Calculated properties

Measurements on Cu (Fm-3m) find a mean surface energy of 1.67 J/m² (near melting point).
Task: estimate the GGA-PBEsol result for the (110) fcc Cu surface (6.3 Å thick).
Answer: γ_surf 1.92 J/m^2

Q: What does GGA-PBE give for Cu2Al3 (P-3m1)?
A: The density of states N(E) averaged over approximately EF ± 0.2 eV is 0.248 states/eV per atom.

Q: What does GGA-PBE give for the (100) LiFeAs surface (P4/nmm) (5.7 Å thick)?
A: The spin polarisation of the electronic states near the Fermi level is -18.92 % and the largest local magnetic moment (spin contribution) is 1.822 Bohr magnetons.

Q: What does GGA-PBEsol give for a (001)-oriented film of ordered Hf0.5Ti0.5O2 (roughly 7 angstroms thick, using the ordered phase's crystallographic axes)?
A: The a-axis lattice constant is 3.885 angstrom, the b lattice parameter is 10.77 angstrom, the average nearest-neighbor distance ⟨dNN⟩ is 1.919 angstrom and the distance between the outermost atomic planes is 5.853 angstrom.